First-principles data

crystal, system, functional, remark, principal ¹⁷⁷Hf hyperfine value (smallest in size) [MHz], principal ¹⁷⁷Hf hyperfine value (middle in size) [MHz], principal ¹⁷⁷Hf hyperfine value (largest in size) [MHz]
monoclinic HfO₂, "S_O–S_O, charge -1, spin 1/2, on the O site with 3 Hf at a mean 2.08 Å and the O site with 3 Hf at a mean 2.08 Å, about C1 symmetry, nucleus: Hf with 7 O at 2.04 to 2.28 Å, 3.35 Å from the atom with the most spin", HSE06, "hardly checked against measurements for such a metal; the orbital term is left out, and may be large; the isotropic part lacks core polarization", -4.85, -8.99, -10.5